- Fe2RuNi (P2/m, #10): PBEsol volume per atom 11.4 Å³/atom
- Tl6TeO6 (R-3), +2.25% uniaxial strain along [1-100]: PBE cell parameter along the c axis 11.15 angstrom, mass per unit volume 7.844 g cm⁻³, avg. NN distance rNN 2.176 angstrom, shortest O–neighbor distance in the first coordination shell 1.972 angstrom, longest O–X distance (X = first-shell neighbor) 1.978 angstrom, strain averaged over the two transverse directions -0.899 %
- Ti2SO (Imm2), -2% uniaxial strain along [100]: PBEsol cell length a 2.926 angstrom, b-axis lattice constant 6.138 angstrom, cell parameter along the c axis 5.357 angstrom, mass per unit volume 4.964 g cm⁻³, avg. NN distance rNN 2.216 angstrom, shortest O–neighbor distance in the first coordination shell 2.171 angstrom
- MnAuAl4 (I422), +1.5% uniaxial strain along [001]: PBE cell length a 6.140 angstrom, cell parameter along the c axis 5.242 angstrom, mass per unit volume 6.047 g cm⁻³, avg. NN distance rNN 2.632 angstrom, shortest Mn–neighbor distance in the first coordination shell 2.621 angstrom, longest Mn–X distance (X = first-shell neighbor) 2.638 angstrom
- Ca2Ag3Ga3 (Pm, #6), (010) biaxial strain, ε∥ = +3%, ε⊥ = 0: PET-OMat-S (machine-learned potential) strain energy per atom 11.76 meV atom⁻¹, mean biaxial stress (tension positive) 2.766 GPa
- PtZn3SiS2 (R-3m, #166): PET-OMat-S (machine-learned potential) (remark: without LO-TO splitting) highest phonon wavenumber at q = 0 (without LO–TO splitting) 286 cm-1
- BaB2VO6 (R-3, #148): r2SCAN net spin moment 0.10 μB per atom
- ordered NiGe0.5Si0.5 (P2_1/m, #11), uniaxial [100] strain of +2.4%: PBEsol calculated energy gap 0.00 eV
- Ga3P2As (P3m1, #156), [11-20]–[0001] shear strain: +3%: LDA CBM effective mass 0.17 m0
- ZnSe (zinc(II) selenide) (F-43m, #216), constrained to the ZnS lattice: LDA+U calculated minimum direct band gap 2.086 eV; vs observed: unstrained ZnSe (wurtzite, P63mc): band gap 2.8 eV (300 K, direct)
- AuNi3Ag2Sn2 (Pmm2, #25): SevenNet-l3i5 (machine-learned potential) volume per atom 16.0 Å³/atom
- AlB2N3 (P-6m2, #187): r2SCAN+D3(BJ) density of states within about 0.4 eV of the Fermi energy 0.064 states/eV per atom
- VTaO4 (Cmmm, #65), -1% (100) biaxial strain: PBE net spin moment 0.33 μB per atom
- Zr2NiZnAl2 (C2/m, #12): PBE volume per atom 17.0 Å³/atom
- Co2AgAu (P-6m2, #187), uniaxial strain ∥ [1-100]: +2.25%, transverse dimensions constant: PBEsol avg. NN distance rNN 2.700 angstrom, shortest Co–neighbor distance in the first coordination shell 2.692 angstrom, longest Co–X distance (X = first-shell neighbor) 2.757 angstrom
- ordered MgBr1.5I0.5 (P3m1, #156), P = 1 GPa: r2SCAN+rVV10 volume per atom 27.1 Å³/atom